PtSi2 [Pnnm], (100) surface, 11.3 Å film by HSE06 -> work function φ 4.91 eV
Sn3TaS6Se2 [Pm, monoclinic], 2D slab, 1 monolayer by r2SCAN (remark: doubtful) -> work function φ 5.43 eV